Simulation summary

| Formula | Space group | System | Functional | Result | lab value |
|---|---|---|---|---|---|
| BMg₃N₃ | P4/mmm | +2% biaxial strain in the (001) plane, other dimensions held | TASK | threshold energy for strong absorption (10 per micrometer) 4.559 eV; power reflection coefficient at 589 nm 11.63 %; refractive index at 589 nm 2.034; absorption index k at 589 nm 0.044; refractive index at 193 nm 2.238; absorption index k at 193 nm 0.428 | - |
| Ba₂MgMoO₆ | Fm3̄m | - | sX-LDA | threshold energy for strong absorption (10 per micrometer) 3.929 eV; power reflection coefficient at 589 nm 15.53 %; refractive index at 589 nm 2.301; absorption index k at 589 nm 0.000; refractive index at 193 nm 1.303; absorption index k at 193 nm 0.210 | - |
| AsMg₂N₃ | Cmc2₁ | +2.25% shear strain between [100] and [001] | DFT-HSE06 | threshold energy for strong absorption (10 per micrometer) 5.500 eV; power reflection coefficient at 589 nm 11.86 %; refractive index at 589 nm 2.050; absorption index k at 589 nm 0.000; refractive index at 193 nm 2.636; absorption index k at 193 nm 0.616 | - |
| ordered Hf₀.₅Ti₀.₅GeO₄ | I4̄ | - | DFT-r2SCAN | threshold energy for strong absorption (10 per micrometer) 3.176 eV; power reflection coefficient at 589 nm 16.43 %; refractive index at 589 nm 2.364; absorption index k at 589 nm 0.000; refractive index at 193 nm 2.254; absorption index k at 193 nm 1.177 | - |
| BiCs₆S₆Sb | R3m | - | DFT-HSE06 | threshold energy for strong absorption (10 per micrometer) 3.657 eV; power reflection coefficient at 589 nm 12.91 %; refractive index at 589 nm 2.122; absorption index k at 589 nm 0.000; refractive index at 193 nm 2.246; absorption index k at 193 nm 1.051 | - |
| ordered Ga₀.₄Al₀.₆P | Cm | - | DFT-r2SCAN | threshold energy for strong absorption (10 per micrometer) 3.463 eV; power reflection coefficient at 589 nm 26.88 %; refractive index at 589 nm 3.153; absorption index k at 589 nm 0.000; refractive index at 193 nm 1.603; absorption index k at 193 nm 3.047 | - |
| K2TlPO4 | Imm2 | - | DFT-PBEsol | threshold energy for strong absorption (10 per micrometer) 4.052 eV; power reflection coefficient at 589 nm 10.09 %; refractive index at 589 nm 1.931; absorption index k at 589 nm 0.000; refractive index at 193 nm 1.754; absorption index k at 193 nm 1.241 | - |
| F₃Ga₂ | C2/m | - | DFT-HSE06 | threshold energy for strong absorption (10 per micrometer) 3.954 eV; power reflection coefficient at 589 nm 11.74 %; refractive index at 589 nm 2.043; absorption index k at 589 nm 0.000; refractive index at 193 nm 1.563; absorption index k at 193 nm 0.676 | - |
| BiS₃ScSe₂Sn₂ | Cm | - | DFT-HSE06 | threshold energy for strong absorption (10 per micrometer) 1.274 eV; power reflection coefficient at 589 nm 52.38 %; refractive index at 589 nm 4.898; absorption index k at 589 nm 2.522; refractive index at 193 nm 1.021; absorption index k at 193 nm 1.980 | - |
| orthorhombic perovskite MgTiO3 | Pnma | - | evGW@r2SCAN | threshold energy for strong absorption (10 per micrometer) 5.218 eV; power reflection coefficient at 589 nm 13.46 %; refractive index at 589 nm 2.159; absorption index k at 589 nm 0.000; refractive index at 193 nm 2.925; absorption index k at 193 nm 1.428 | MgTiO3 (geikielite (hexagonal), R-3): refractive index = 2.19 (mean index) |
| YbFCl | P4/nmm | at 12 GPa | WC | threshold energy for strong absorption (10 per micrometer) 2.189 eV; power reflection coefficient at 589 nm 21.29 %; refractive index at 589 nm 2.658; absorption index k at 589 nm 0.356; refractive index at 193 nm 2.179; absorption index k at 193 nm 0.111 | - |
| H₆MgPbSr | P3m1 | +3.6% shear strain between [0001] and [1-100] | DFT-PBEsol | threshold energy for strong absorption (10 per micrometer) 2.590 eV; power reflection coefficient at 589 nm 31.71 %; refractive index at 589 nm 3.575; absorption index k at 589 nm 0.099; refractive index at 193 nm 1.450; absorption index k at 193 nm 1.780 | - |
| Pb4GeS5 | I4 | - | r2SCAN+rVV10 | threshold energy for strong absorption (10 per micrometer) 1.680 eV; power reflection coefficient at 589 nm 44.66 %; refractive index at 589 nm 4.769; absorption index k at 589 nm 1.091; refractive index at 193 nm 0.994; absorption index k at 193 nm 1.865 | - |
| ordered FrNa₀.₅Li₀.₅Se | P4̄m2 | -1.5% uniaxial strain along [100] | DFT-HSE06 | threshold energy for strong absorption (10 per micrometer) 3.911 eV; power reflection coefficient at 589 nm 13.14 %; refractive index at 589 nm 2.137; absorption index k at 589 nm 0.000; refractive index at 193 nm 1.710; absorption index k at 193 nm 1.489 | - |
| Cs₂O₄PTl | Imm2 | - | QSGW | threshold energy for strong absorption (10 per micrometer) 6.981 eV; power reflection coefficient at 589 nm 6.312 %; refractive index at 589 nm 1.671; absorption index k at 589 nm 0.000; refractive index at 193 nm 1.953; absorption index k at 193 nm 0.000 | - |
| anatase (O₂Ti) | - | -1.5% uniaxial strain along [100], other dimensions held | DFT-HSE06 | threshold energy for strong absorption (10 per micrometer) 4.285 eV; refractive index at 589 nm 2.260; absorption index k at 589 nm 0.000; refractive index at 193 nm 2.132 | unstrained O2Ti (anatase, I41/amd): refractive index = 2.55 (visible) |